Compound  Space group  Case  Functional  Remark  Result
monoclinic ZrO$_{2}$  -  point defect Ru$_{Zr}$, charge -2, atom: Zr with 7 O at 1.97 to 2.29 Å, 3.9 Å from the defect  HSE06 ΔSCF on r2SCAN geometries  such values missed their lab check, which had only other elements  Zr 3d core-level shift relative to the perfect crystal -0.80 eV
HfZrO$_{4}$  #7  O$_{i}$–O$_{i}$ pair, polar orthorhombic phase, Hf and Zr in alternate (001) planes, charge +2, on the O site with 2 Hf at 2.04 to 2.13 Å and 1 Zr at 2.17 Å and the O site with 2 Zr at 2.04 to 2.16 Å and 1 Hf at 2.13 Å, atom: Zr with 8 O at 2.08 to 2.39 Å, 2.4 Å from the defect  PBEsol ΔSCF on r2SCAN geometries  such values missed their lab check, which had only other elements  Zr 3d core-level shift relative to the perfect crystal 0.40 eV
a-ZrO$_{2}$/a-Al$_{2}$O$_{3}$ stack  -  Zr atom (bonded to 6 O at 1.99 to 2.61 Å; 2.2 Å from the defect's centre; 0.6 Å into the amorphous ZrO2 from the interface) at an O vacancy (charge +2; 0.3 Å into the amorphous Al2O3 from the interface) in a stack  r2SCAN ΔSCF on HSE06 geometries  atoms' shifts narrowly missed their lab check; one small model of the interface; includes a wider rearrangement of the stack; atoms move off their sites; the defect has rebonded away from its first site; not converged with the cell's size  ΔBE(Zr 3d) vs. the interior mean of defect-free amorphous ZrO$_{2}$ 0.55 eV
orthorhombic Hf0.5Zr0.5O2(100) on amorphous SiO2  -  Zr atom (bonded to 6 O at 1.97 to 2.25 Å; 2.4 Å from the defect's centre; 1.1 Å into the orthorhombic Hf0.5Zr0.5O2 from the interface) at an O vacancy (charge +2; 0.3 Å into the orthorhombic Hf0.5Zr0.5O2 from the interface) in a stack  r2SCAN ΔSCF on HSE06 geometries  atoms' shifts narrowly missed their lab check; one small model of the interface; the alloy is an ordered stand-in; includes a wider rearrangement of the stack; atoms move off their sites; the defect has rebonded away from its first site  Zr 3d core-level shift relative to the same atom in the defect-free structure 0.32 eV